Computed values

According to B3LYP-D4/C-PCM, the third TS of the aqueous Ga(OH)$_2$(H$_2$O)-AsH$_2$ + H$_3$PO$_4$ reaction (Ga-As bond-breaking pathway, cluster model of GaAs) (2 further explicit waters, etchant at 1 mol/L, a path on which the metal first binds the new group; at this point: Ga-As breaks) has a Ga–As distance to the leaving group of 3.166 Å and an absolute value of the imaginary frequency of 56 cm^-1.
According to rev-vdW-DF2, one Zn-for-Al substitution 4.7 Å deep in θ-CuAl$_2$(001) with Al termination has a vertical offset of Zn above the highest atoms of the clean substrate of -4.69 Å, an off-centre displacement of the zinc atom of 0.01 Å, a distance from the zinc atom to its nearest copper neighbor of 2.59 Å, a distance from the zinc atom to its nearest aluminum neighbor of 2.70 Å, a Bader charge on Zn of -0.13 e and a greatest distance moved by a host atom of 0.05 Å.